Calculated properties

At the r2SCAN level, cleavage through a sheet of interstitial O in the (10-10) plane of TaN (space group #187) (WC-type structure, 2.95 O per nm² or 1 per 4 primitive surface cells, neutral cell, cleaved between planes 1.70 Å apart, N-terminated on one side and Ta-terminated on the other) (remark: not checked against measurements; r2SCAN probably overstates the clean faces' magnetism; the clean faces are a reconstruction, which may need heat to form) shows a relaxed ΔW_sep per O atom (bulk-to-surface E_seg, negative if embrittling) of -2.23 eV, a relative change in relaxed W_sep vs. the pure crystal of -25.3 % and a relaxed work of separation W_sep (both surfaces combined) of 3.12 J m⁻².
At the r2SCAN level, cleavage through a sheet of interstitial O in the (100) plane of Cu (space group #225) (1 O per 4 primitive in-plane unit cells (planar density 3.92 × 10¹⁴ cm⁻²), electrically neutral cell, fracture plane between layers initially 1.79 Å apart) (remark: not checked against measurements) shows a relaxed ΔW_sep per O atom (bulk-to-surface E_seg, negative if embrittling) of -2.41 eV, a relative change in relaxed W_sep vs. the pure crystal of -43.4 % and a relaxed work of separation W_sep (both surfaces combined) of 1.968 J m⁻².